| compound | space group | system | method | remark | result |
|---|---|---|---|---|---|
| orthorhombic InGaSe₃ | Cmc2₁ | nanosheet, 2 layers | r²SCAN+D3(BJ) | - | cleaving energy 0.29 J/m² |
| Pd3Sb2 | Ibam | (010) surface, 21.7 Å film | rMS-RPBEl | doubtful: it includes the strain energy of another functional's geometry | surface energy 0.55 J/m² |
| SbP | R3m | - | TASK | - | theoretical electronic band gap 0.00 eV |
| tetragonal ordered YbSb₂O₄Br₀.₅Cl₀.₅ | I4/mmm | - | HSE | - | density of states within about 0.4 eV of the Fermi energy 0.230 states/eV per atom |
| orthorhombic copper germanium sulfide | Cmc2₁ | indium substituting for germanium, 1 in 6 | GGA-PBEsol | - | substitution energy -0.30 eV |
| trigonal Ba₃Hf₂MnO₉ | P3̄m1 | - | LDA+U | - | largest on-site spin moment 2.993 μ_B |
| hexagonal TiBiSe₂ | P6̄m2 | - | r²SCAN | doubtful | spin polarisation in the vicinity of the Fermi level 26.24 % |
| V2MoCo | Fm-3m | neutral Mo vacancy, 32-atom cell | r²SCAN | - | density of states within about 0.4 eV of the Fermi energy 0.818 states/eV per atom; spin polarisation in the vicinity of the Fermi level 39.97 %; total spin moment ms of the cell 8.347 μ_B; largest on-site spin moment 1.515 μ_B |
| orthorhombic ordered Ta₀.₅Nb₀.₅W₀.₅Mo₀.₅ | Cmm2 | neutral niobium on the molybdenum site, 36-atom cell, from the pure elements | OFR2 | doubtful: it includes the strain energy of another functional's geometry | formation energy E_f 0.09 eV |
| monoclinic ordered Mg₀.₄Cd₀.₆S₀.₂Te₀.₈ | Cm | - | GGA-PBEsol | without LO-TO splitting | top zone-centre optical mode 298 cm-1 |
| tetragonal Ba₉In₄ | I4/m | - | r²SCAN | - | volume per atom 45.8 Å³/atom |
| tetragonal MoFe₄ | I4/m | (110) slab, 13.5 Å film | r²SCAN | doubtful | average nearest-neighbor distance ⟨dNN⟩ 2.486 Å; film thickness measured between the outermost atomic centers 12.86 Å; shortest interatomic distance d_min 2.459 Å |
| tetragonal Y₃Au₂Ag | P4/mmm | - | v2-sregTM | - | density of states within about 0.4 eV of the Fermi energy 0.751 states/eV per atom |
| orthorhombic MnCo₃Ga₂ | Cmmm | - | HSE | doubtful: it includes the strain energy of another functional's geometry | formation energy per atom -0.11 eV per atom |
| rhombohedral Ti₃TaCo₈ | R3m | neutral vacancy on the cobalt sublattice (site 1 of 4), 36-atom cell, from the pure elements | r²SCAN | doubtful | formation energy E_f 2.08 eV |
| HfMn4As2 | P42/mnm | - | mBEEF | doubtful | magnetic moment per atom 0.89 Bohr magnetons per atom |
| Sc3Ir2Ga3 | P31m | La substituting for Sc, 1 in 9 | GGA-PBEsol | doubtful: it relaxed to a cell whose proportions differ from the given one's by over 8% | substitution energy 0.81 eV |
| ZrAu₂ | - | (110) surface slab, about 10 Å thick, with Ag for the outermost Au | GGA-PBEsol | - | average nearest-neighbor distance ⟨dNN⟩ 2.866 Å; z_max − z_min of the atomic positions 7.556 Å; distance from a substituent to the closest unsubstituted atom of the slab 2.898 Å |
| Mn₃Co₂ | - | (001) surface slab, about 9 Å thick ({11-21} on the underlying hexagonal axes), with Ir for the outermost Co | BEEF-vdW | doubtful | electron work function 4.94 eV |
| orthorhombic Ti₃S | Cmcm | phosphorus substituting for sulfur, 1 in 6 | HSE | - | substitution energy -0.17 eV |
| trigonal Rb₂LiRhH₆ | P3̄m1 | (112̄0) slab, 5.9 Å film | DFT-LDA | - | conduction band minimum below the vacuum level 1.59 eV |
| NiSeO3 | Pnma | neutral O vacancy (3-fold site), 40-atom cell | HSE | not the ground state | theoretical max. energy gap near EF 2.290 eV; theoretical HOMO-LUMO gap 2.290 eV; total spin moment ms of the cell 16 μ_B; largest on-site spin moment 1.774 μ_B |
| tetragonal Cu₂Al | I4₁/amd | - | EAM (force field) | - | volume per atom 12.3 Å³/atom |
| monoclinic YBiO₄ | P2/c | (001) slab, 5.4 Å film | GGA-PBEsol | - | conduction band minimum below the vacuum level 5.83 eV |